Calculated properties

PBEsol ΔSCF on r2SCAN+rVV10 geometries run on clean W(110), surface W atom (bonded to 10 W, and to O and Cl of the adsorbate; 0.1 Å above the adsorbate-free surface's top heavy atom) beside intact adsorbed MoO2Cl2, coverage 0.88 per nm² (remark: its lab check passed, but had no case like this; partly dissociated, with a bond stretched by over 18%; at best metastable, as a reacted form is lower) finished: BE(W 4f7/2) relative to the Fermi edge with single-line experimental calibration = 31.67 eV, W 4f7/2 core-level shift with respect to the substrate line = 0.28 eV